Calculated properties

Q: What does r2SCAN meta-GGA give for an In atom (bonded to 5 O; 3.64 Å from the defect) at an O vacancy with one H 4.4 Å away (charge -1; as H on metal; the missing O was bonded to 2 In and 2 Zn; the metals nearest to the vacant site are In at 1.8 Å, In at 2.0 Å, Zn at 2.2 Å, Zn at 3.2 Å and In at 3.5 Å) in amorphous In-Zn oxide (In:Zn = 2:1) (remark: not checked against measurements; a learned potential made the glass; the structure isn't a minimum in HSE06; it may ionize in a larger cell; metals trap two of the electrons, and in HSE06 such forms are almost never as stable as charge +1; without the cell's charged background, about 0.2 eV higher per unit of positive charge; with the core hole its sign may differ)?
A: The In 1s BE shift (initial state only) vs. mean In BE of the defect-free film is 0.20 eV and the ΔE_B(In 1s, initial state) with respect to the same site in the defect-free cell is 0.02 eV.

Q: What does r2SCAN meta-GGA give for an In atom (bonded to 5 O; to 6 O without the defect; 3.71 Å from the defect) at an O vacancy holding one H (charge -1; as H on metal; the missing O was bonded to 2 In and 1 Ga; nearest metals In at 1.9 Å, In at 2.1 Å, Ga at 2.4 Å, Ga at 3.3 Å and Ga at 3.4 Å) in amorphous In-Ga-Zn oxide (In:Ga:Zn = 3:2:1) (remark: not checked against measurements; a learned potential made the glass; it may ionize in a larger cell; metals trap two of the electrons, and in HSE06 such forms are almost never as stable as charge +1; without the cell's charged background, about 0.2 eV higher per unit of positive charge; with the core hole its sign may differ)?
A: The In 1s BE shift (initial state only) vs. mean In BE of the defect-free film is -0.17 eV and the ΔE_B(In 1s, initial state) with respect to the same site in the defect-free cell is -0.22 eV.

Task: estimate the r2SCAN meta-GGA result for an In atom (bonded to 6 O; 3.56 Å from the defect) at an O vacancy holding one H (charge -1; as H on metal; the missing O was bonded to 1 In and 2 Ga; nearest metals In at 1.7 Å, Ga at 1.9 Å, Ga at 2.4 Å, In at 3.2 Å and Ga at 3.4 Å) in amorphous In-Ga oxide (In:Ga = 2:1) (remark: not checked against measurements; a learned potential made the glass; it may ionize in a larger cell; metals trap two of the electrons, and in HSE06 such forms are almost never as stable as charge +1; without the cell's charged background, about 0.2 eV higher per unit of positive charge; with the core hole its sign may differ).
Answer: In 1s BE shift (initial state only) vs. mean In BE of the defect-free film 0.22 eV and ΔE_B(In 1s, initial state) with respect to the same site in the defect-free cell 0.04 eV

Task: estimate the r2SCAN meta-GGA result for an In atom (bonded to 5 O and 1 H; to 6 O without the defect; 1.83 Å from the defect) at an O vacancy holding one H (charge -1; as H on metal; the missing O was bonded to 3 In and 1 Zn; nearest metals In at 2.1 Å, In at 2.1 Å, In at 2.4 Å, Zn at 2.4 Å and Zn at 3.0 Å) in amorphous-phase InGaZnO4 (remark: not checked against measurements; a learned potential made the glass; it may ionize in a larger cell; metals trap two of the electrons, and in HSE06 such forms are almost never as stable as charge +1; without the cell's charged background, about 0.2 eV higher per unit of positive charge; with the core hole its sign may differ).
Answer: In 1s BE shift (initial state only) vs. mean In BE of the defect-free film -0.02 eV and ΔE_B(In 1s, initial state) with respect to the same site in the defect-free cell 0.07 eV

Q: What does r2SCAN meta-GGA give for an In atom (bonded to 7 O; 3.56 Å from the defect) at an O vacancy (charge +2; the missing O was bonded to 2 Ga; nearest metals Ga at 2.2 Å, Ga at 2.7 Å, Ga at 2.9 Å, In at 3.4 Å and In at 3.5 Å) in non-crystalline In-Ga oxide of metal composition In:Ga = 1:2 (remark: not checked against measurements; a learned potential made the glass; without the cell's charged background, about 0.2 eV higher per unit of positive charge; with the core hole its sign may differ)?
A: The In 1s BE shift (initial state only) vs. mean In BE of the defect-free film is 0.07 eV and the ΔE_B(In 1s, initial state) with respect to the same site in the defect-free cell is 0.18 eV.

Q: What does r2SCAN meta-GGA give for an In atom (with a share of the trapped electrons; neighbours O at 2.12, 2.16, 2.18 and 2.44 Å; nearest metal Ga at 2.70 Å; 1.44 Å from the defect) at an O vacancy with one H 2.9 Å away (charge -1; as H on metal; the missing O was bonded to 2 In, 1 Ga and 1 Zn; the metals nearest to the vacant site are In at 1.4 Å, Ga at 1.7 Å, In at 2.5 Å, Zn at 2.5 Å and In at 3.6 Å) in amorphous indium gallium zinc oxide with an atomic ratio of In:Ga:Zn = 3:1:1 (remark: not checked against measurements; a learned potential made the glass; metals trap two of the electrons, and in HSE06 such forms are almost never as stable as charge +1; without the cell's charged background, about 0.2 eV higher per unit of positive charge; with the core hole its sign may differ)?
A: The In 1s BE shift (initial state only) vs. mean In BE of the defect-free film is 0.24 eV and the ΔE_B(In 1s, initial state) with respect to the same site in the defect-free cell is 0.59 eV.

Task: estimate the r2SCAN meta-GGA result for an In atom (bonded to 5 O; 3.91 Å from the defect) at interstitial H (charge +1; as a hydroxyl; nearest metals In at 2.4 Å, In at 2.6 Å, In at 2.6 Å, In at 2.8 Å and In at 2.9 Å) in non-crystalline In-Ga oxide of metal composition In:Ga = 3:1 (remark: not checked against measurements; a learned potential made the glass; without the cell's charged background, about 0.2 eV higher per unit of positive charge; with the core hole its sign may differ).
Answer: In 1s BE shift (initial state only) vs. mean In BE of the defect-free film -0.25 eV and ΔE_B(In 1s, initial state) with respect to the same site in the defect-free cell 0.07 eV

Task: estimate the r2SCAN meta-GGA result for an In atom (with a share of the trapped electrons; neighbours O at 2.12, 2.12, 2.22 and 2.51 Å; nearest metal In at 2.89 Å; 4.39 Å from the defect) at interstitial H (charge -1; as a hydroxyl; nearest metals Zn at 2.6 Å, In at 2.7 Å, In at 3.0 Å, In at 3.1 Å and In at 3.1 Å) in amorphous In-Ga-Zn oxide (In:Ga:Zn = 2:1:1) (remark: not checked against measurements; a learned potential made the glass; metals trap two of the electrons, and in HSE06 such forms are almost never as stable as charge +1; includes a lasting rearrangement of the glass; without the cell's charged background, about 0.2 eV higher per unit of positive charge; with the core hole its sign may differ).
Answer: In 1s BE shift (initial state only) vs. mean In BE of the defect-free film 0.12 eV and ΔE_B(In 1s, initial state) with respect to the same site in the defect-free cell -0.12 eV

Task: estimate the r2SCAN meta-GGA result for an In atom (bonded to 6 O; 3.30 Å from the defect) at interstitial H (charge -1; as H on metal; nearest metals Ga at 1.6 Å, In at 1.9 Å, Zn at 2.7 Å, Zn at 3.0 Å and Ga at 3.2 Å) in amorphous In-Ga-Zn oxide (In:Ga:Zn = 2:1:3) (remark: not checked against measurements; a learned potential made the glass; usually not the lowest form at this charge; without the cell's charged background, about 0.2 eV higher per unit of positive charge; with the core hole its sign may differ).
Answer: In 1s BE shift (initial state only) vs. mean In BE of the defect-free film -0.34 eV and ΔE_B(In 1s, initial state) with respect to the same site in the defect-free cell -0.40 eV

Task: estimate the r2SCAN meta-GGA result for an In atom (bonded to 5 O; 3.72 Å from the defect) at interstitial H (charge -1; as H on metal; nearest metals In at 1.9 Å, In at 1.9 Å, In at 2.3 Å, In at 3.0 Å and Zn at 3.6 Å) in non-crystalline In-Zn oxide of metal composition In:Zn = 5:1 (remark: not checked against measurements; a learned potential made the glass; usually not the lowest form at this charge; without the cell's charged background, about 0.2 eV higher per unit of positive charge; with the core hole its sign may differ).
Answer: In 1s BE shift (initial state only) vs. mean In BE of the defect-free film -0.41 eV and ΔE_B(In 1s, initial state) with respect to the same site in the defect-free cell 0.03 eV

Q: What does r2SCAN meta-GGA give for an In atom (neighbours O at 2.10, 2.18, 2.21, 2.25 and 2.43 Å; H at 1.83 Å; nearest metal Zn at 3.14 Å; 1.83 Å from the defect) at an O vacancy holding two H (charge 0; as two H on metals; the missing O was bonded to 2 Ga and 1 Zn; nearest metals Ga at 1.6 Å, Ga at 2.1 Å, Zn at 2.1 Å, Ga at 3.2 Å and In at 3.5 Å) in amorphous In-Ga-Zn oxide (In:Ga:Zn = 10:1:1) (remark: not checked against measurements; a learned potential made the glass; includes a lasting rearrangement of the glass; with the core hole its sign may differ)?
A: The In 1s BE shift (initial state only) vs. mean In BE of the defect-free film is -0.10 eV and the ΔE_B(In 1s, initial state) with respect to the same site in the defect-free cell is -0.22 eV.

Task: estimate the r2SCAN meta-GGA result for an In atom (bonded to 5 O; 3.56 Å from the defect) at an O vacancy (charge +2; the missing O was bonded to 4 In; nearest metals In at 2.5 Å, In at 2.5 Å, In at 2.5 Å, In at 2.7 Å and In at 3.5 Å) in amorphous In2O3 (remark: not checked against measurements; a learned potential made the glass; without the cell's charged background, about 0.2 eV higher per unit of positive charge; with the core hole its sign may differ).
Answer: In 1s BE shift (initial state only) vs. mean In BE of the defect-free film 0.28 eV and ΔE_B(In 1s, initial state) with respect to the same site in the defect-free cell 0.10 eV

Q: What does r2SCAN meta-GGA give for an In atom (bonded to 6 O; to 5 O without the defect; 2.86 Å from the defect) at interstitial H (charge -1; as a hydroxyl; nearest metals Ga at 2.4 Å, Ga at 2.8 Å, Zn at 2.8 Å, In at 2.9 Å and In at 3.1 Å) in amorphous indium gallium zinc oxide with an atomic ratio of In:Ga:Zn = 2:3:1 (remark: not checked against measurements; a learned potential made the glass; it may ionize in a larger cell; metals trap two of the electrons, and in HSE06 such forms are almost never as stable as charge +1; includes a lasting rearrangement of the glass; without the cell's charged background, about 0.2 eV higher per unit of positive charge; with the core hole its sign may differ)?
A: The In 1s BE shift (initial state only) vs. mean In BE of the defect-free film is 0.01 eV and the ΔE_B(In 1s, initial state) with respect to the same site in the defect-free cell is -0.16 eV.

Q: What does r2SCAN meta-GGA give for an In atom (bonded to 6 O; to 5 O without the defect; 3.76 Å from the defect) at an O vacancy holding one H (charge -1; as H on metal; the missing O was bonded to 3 In; nearest metals In at 2.1 Å, In at 2.2 Å, In at 2.3 Å, Zn at 3.1 Å and Zn at 3.2 Å) in non-crystalline In-Zn oxide of metal composition In:Zn = 1:1 (remark: not checked against measurements; a learned potential made the glass; it may ionize in a larger cell; metals trap two of the electrons, and in HSE06 such forms are almost never as stable as charge +1; without the cell's charged background, about 0.2 eV higher per unit of positive charge; with the core hole its sign may differ)?
A: The In 1s BE shift (initial state only) vs. mean In BE of the defect-free film is 0.10 eV and the ΔE_B(In 1s, initial state) with respect to the same site in the defect-free cell is -0.21 eV.

Task: estimate the r2SCAN meta-GGA result for an In atom (bonded to 5 O; 3.64 Å from the defect) at an O vacancy holding one H (charge -1; as H on metal; the missing O was bonded to 1 In and 3 Zn; nearest metals In at 1.7 Å, Zn at 1.9 Å, Zn at 2.0 Å, Zn at 2.2 Å and Zn at 3.1 Å) in amorphous In-Zn oxide (In:Zn = 1:3) (remark: not checked against measurements; a learned potential made the glass; it may ionize in a larger cell; metals trap two of the electrons, and in HSE06 such forms are almost never as stable as charge +1; without the cell's charged background, about 0.2 eV higher per unit of positive charge; with the core hole its sign may differ).
Answer: In 1s BE shift (initial state only) vs. mean In BE of the defect-free film 0.14 eV and ΔE_B(In 1s, initial state) with respect to the same site in the defect-free cell 0.02 eV

Q: What does r2SCAN meta-GGA give for an In atom (bonded to 5 O; 3.29 Å from the defect) at interstitial H (charge +1; as a hydroxyl; nearest metals In at 2.5 Å, In at 2.6 Å, In at 2.6 Å, In at 2.7 Å and Ga at 2.8 Å) in amorphous In-Ga-Zn oxide (In:Ga:Zn = 4:1:1) (remark: not checked against measurements; a learned potential made the glass; without the cell's charged background, about 0.2 eV higher per unit of positive charge; with the core hole its sign may differ)?
A: The In 1s BE shift (initial state only) vs. mean In BE of the defect-free film is 0.11 eV and the ΔE_B(In 1s, initial state) with respect to the same site in the defect-free cell is 0.07 eV.